Relaxed structures from a DFT study of the aqueous cleavage of the Si-Si bond of Si(SiH3)F2-SiH3 (a cluster model of silicon) by HCl; 3 further explicit waters, its parts already together

They can include metastable forms and fragments. Learned potentials proposed many of the starting structures.

The products' complex (1 Cl, 2 F, 13 H, 3 O and 3 Si atoms, singlet), relaxed in B3LYP-D4 in a continuum of water:
22
pbc="F F F"
F 1.995 -2.032 1.464
Si 1.026 -0.76 1.296
F -0.415 -1.379 0.949
Si 1.803 0.843 -0.219
Si -1.38 2.701 1.935
Cl 0.832 -0.014 3.219
O -1.267 -2.226 -2.193
O -2.333 0.265 -1.609
O 1.39 -2.001 -1.438
H 0.843 0.94 -1.339
H 1.894 2.135 0.5
H 3.145 0.42 -0.68
H -2.122 2.043 3.037
H -2.232 3.743 1.31
H -0.138 3.318 2.457
H 1.8 -2.829 -1.138
H -1.672 -2.915 -1.645
H -0.322 -2.203 -1.913
H -1.031 1.687 0.908
H -1.947 -0.625 -1.791
H 1.913 -1.74 -2.212
H -1.782 0.628 -0.9
